1. copper vanadium antimonide (Cu₃V₂Sb₄) (space group No. 194): DFT-PBE V/N 18.8 Å3/atom